Computed values

CdGeRb2Se4 [C2, No. 5] by SevenNet-0+D3(BJ) (machine-learned potential) (remark: doubtful: it relaxed to a cell whose proportions differ from the given one's by over 8%) → formation energy -0.8 eV atom⁻¹
BiFeO4 [I4_1md, No. 109] by PBEsol → formation energy -1.1 eV atom⁻¹
La2Pd [R-3m, No. 166] by r2SCAN (remark: doubtful: it relaxed to a cell whose proportions differ from the given one's by over 8%) → formation energy -0.5 eV atom⁻¹
CoCu2Ga2PtZr2 [P-4m2, No. 115] by LDA (remark: doubtful: it includes the strain energy of another functional's geometry) → formation energy -0.5 eV atom⁻¹
Ba2O2SnTe2 [P2_1/m, No. 11] by r2SCAN → formation energy -1.9 eV atom⁻¹
CoLaZn6 [P4/mmm, No. 123] by PBEsol (remark: not the ground state) → formation energy -0.1 eV atom⁻¹
AlMn3V2 [P4/mmm, No. 123] by vdW-DF-C09 (remark: doubtful: it includes the strain energy of another functional's geometry) → formation energy -0.1 eV atom⁻¹
Ge2HfO8Zr [P-42m, No. 111] by MACE-MPA-0 (machine-learned potential) → formation energy -2.5 eV atom⁻¹
VMoO5 [P4/n] by r2SCAN → formation energy -2.3 eV atom⁻¹
AsIn3N2 [I4/mmm, No. 139] by PBEsol → formation energy 0.4 eV atom⁻¹
Ga6PSb5 [Pmmm, No. 47] by SCAN+rVV10 (remark: doubtful: it includes the strain energy of another functional's geometry) → formation energy 0.2 eV atom⁻¹
As7Cr6Fe8Ni8 [I-42m, No. 121] by PBE → formation energy 0.0 eV atom⁻¹
Hf2NSc [R3m, No. 160] by vdW-DF2 → formation energy -0.8 eV atom⁻¹
IrLiSiTi [F-43m, No. 216] by PBEsol → formation energy -0.9 eV atom⁻¹
Ag2Al [Cmcm, No. 63] by PET-OMAD-S (machine-learned potential) → formation energy -0.1 eV atom⁻¹
Ca3Hf2S7 [I4/mmm, No. 139] by HSE06 → formation energy -1.8 eV atom⁻¹
CsPo [F-43m, No. 216] by r2SCAN → formation energy -0.2 eV atom⁻¹
AlAs2GaIn2P2 [P1, No. 1] by PET-OMat-S (machine-learned potential) → formation energy -0.3 eV atom⁻¹
InScSe3 [R3m, No. 160] by rev-vdW-DF2 → formation energy -1.1 eV atom⁻¹
La3Ru2Zn4 [C2/m, No. 12] by LDA (remark: doubtful: it includes the strain energy of another functional's geometry) → formation energy -0.2 eV atom⁻¹
CdLi2STe [P3m1, No. 156] by PET-OMat-S (machine-learned potential) → formation energy -0.9 eV atom⁻¹
Lu2S2Te [P-3m1] by r2SCAN → formation energy -2.0 eV atom⁻¹
ZrPd6Ga [Amm2] by PBEsol (remark: doubtful: it relaxed to a cell whose proportions differ from the given one's by over 8%) → formation energy -0.7 eV atom⁻¹
Sr2BiSbO2Te3 [Cm] by SevenNet-l3i5 (machine-learned potential) → formation energy -1.4 eV atom⁻¹